Simulation summary

compound, symmetry, method, result
Ni(N₂H₄)₃(NO₃)₂, P-3c1, r2SCAN+rVV10, average Bader volume of Ni 9.3 Å3; average Bader volume of O 14.4 Å3; average Bader volume of N 9.6 Å3; average Bader volume of H 2.9 Å3
Sr₆TeSe₃S₂, C2/m, r2SCAN+rVV10, average Bader volume of Sr 19.5 Å3; average Bader volume of Te 47.7 Å3; average Bader volume of Se 41.4 Å3; average Bader volume of S 38.1 Å3
Y₃CTe₂, C2/c, r2SCAN+rVV10, average Bader volume of Y 16.2 Å3; average Bader volume of C 24.4 Å3; average Bader volume of Te 38.0 Å3
CaCo12O19, P63/mmc, r2SCAN+U, average Bader volume of Ca 11.9 Å3; average Bader volume of Co 7.7 Å3; average Bader volume of O 10.1 Å3
Mg₄Ir₃Zn, I4/mmm, r2SCAN, average Bader volume of Mg 5.0 Å3; average Bader volume of Ir 27.3 Å3; average Bader volume of Zn 18.6 Å3
TiMnNi₂Ir₂Al₂, P-4m2, r2SCAN, average Bader volume of Ti 8.7 Å3; average Bader volume of Mn 10.2 Å3; average Bader volume of Ni 13.6 Å3; average Bader volume of Ir 24.4 Å3; average Bader volume of Al 5.5 Å3
AgMgPdF₆, C2/c, r2SCAN, average Bader volume of Ag 19.2 Å3; average Bader volume of Mg 4.5 Å3; average Bader volume of Pd 12.9 Å3; average Bader volume of F 14.6 Å3
C25H32F6NO2PRu, P1, r2SCAN+rVV10, average Bader volume of F 14.9 Å3
Mg₅Rh₆Zn, Immm, r2SCAN, average Bader volume of Mg 5.1 Å3; average Bader volume of Rh 22.8 Å3; average Bader volume of Zn 11.6 Å3
LaZn₂Si₂, P4/mmm, r2SCAN, average Bader volume of La 21.6 Å3; average Bader volume of Zn 16.0 Å3; average Bader volume of Si 20.0 Å3
YRuRh, Imma, r2SCAN, average Bader volume of Y 14.4 Å3; average Bader volume of Ru 19.0 Å3; average Bader volume of Rh 19.5 Å3
C₁₆H₉BCl₄F₂N₂O, P-1, r2SCAN+rVV10, average Bader volume of F 16.0 Å3